With r2SCAN meta-GGA, we obtain for monoclinic Cu2LaKAs2 [#12] a ΔHf of -0.8 eV/atom.
Calculations on rhombohedral Mg4NaAs3 [#166] with HSE06 hybrid DFT yield a calculated Eg of 1.7 eV.
Calculations on cubic V6GeSe [#200] with DFT (PBE) yield a modulus of elasticity in shear of 103 GPa and a Young modulus of 260 GPa.
With r2SCAN meta-GGA, we obtain for ZnBe2N2 [P42/nmc] a D_calc of 4.41 g/cm^3, an energy above the lowest-energy combination of other phases of 4 meV/atom and an atomization energy per atom of 4.55 eV/atom.
Calculations on tetragonal HgCs2Te2 [#139] (non-spin-polarized) with DFT (PBE) yield an atomic volume of 59 Å³ per atom.
Calculations on RbCrH2O [Ama2] with r2SCAN meta-GGA yield a ΔHf of -0.9 eV/atom.
Calculations on cubic GaAuMnLi [#216] with r2SCAN meta-GGA yield an atomic volume of 15 Å³ per atom.
With HSE06 hybrid DFT, we obtain for cubic ZnMg3O4 [#221] a calculated minimum direct band gap of 5.29 eV.
Calculations on tetragonal InAu2La2 [#127] with r2SCAN meta-GGA yield a ΔHf of -0.9 eV/atom.
With r2SCAN meta-GGA, we obtain for ScTcH8 [I-4] (no spin) a calculated Eg of 1.9 eV.
With r2SCAN+U+rVV10, we obtain for monoclinic CoIBr [#9] a magnetic moment of 0.0 μB/atom.
Calculations on rhombohedral CdPoO3 [#161] with HSE06 hybrid DFT yield a calculated Eg of 3.7 eV.
With r2SCAN meta-GGA, we obtain for rhombohedral VTaCN [#160] a ΔHf of -0.9 eV/atom.
Calculations on orthorhombic Co2Th [#65] with r2SCAN meta-GGA yield a D_calc of 10.42 g/cm^3, an atomization energy per atom of 5.21 eV/atom and a DOS(EF) of 0.735 per eV per atom.
With r2SCAN+rVV10, we obtain for HgIBr [P212121] a ΔHf of -0.4 eV/atom.
With DFT (PBEsol), we obtain for tetragonal Fe4ZrAs2 [#136] a D_calc of 8.51 g/cm^3 and a DOS(EF) of 0.86 per eV per atom.